r2SCAN run on RbH₂PO₄ [P2₁/m] finished: energy relative to the P21/c phase = 3.12 meV per atom
PBEsol run on tetragonal HfO₂ finished: energy relative to the P21/c phase = 46.45 meV per atom
r2SCAN run on ZnGeN2 [P3m1] (remark: doubtful: it includes the strain energy of another functional's geometry) finished: energy relative to the P21/c phase = 127.8 meV per atom
r2SCAN run on α-MoO3 [Pnma] (remark: doubtful: it includes the strain energy of another functional's geometry) finished: energy relative to the P21/c phase = 27.72 meV per atom
LDA run on AsS [P6₃mc] (remark: doubtful: it includes the strain energy of another functional's geometry) finished: energy relative to the P21/c phase = 440.6 meV per atom
PBE run on WO₃ (tungsten oxide) [Pm3̄m] finished: energy relative to the P21/c phase = 27.69 meV per atom
LDA run on CuCl₂ (copper chloride) [Fm3̄m] (remark: doubtful: the reference from which the result counts may be unsound) finished: energy relative to the P21/c phase = 339.2 meV per atom
LDA (VWN) run on 1T-ZrSe2 [P-3m1] (remark: doubtful: it includes the strain energy of another functional's geometry) finished: energy relative to the P21/c phase = -47.40 meV per atom
r2SCAN run on SbNbO₄ [P2₁/c], relaxed from P1̄ finished: energy relative to the P21/c phase = 0.00 meV per atom
r2SCAN run on TiVO₄ (titanium vanadium oxide) [I4̄m2], Pmn2₁ symmetry before optimization (remark: doubtful: it includes the strain energy of another functional's geometry) finished: energy relative to the P21/c phase = 18.63 meV per atom
PBE run on MgSiO₃ ilmenite finished: energy relative to the P21/c phase = 111.3 meV per atom
PBEsol run on HfZrO4 [Cmmm] finished: energy relative to the P21/c phase = 0.32 meV per atom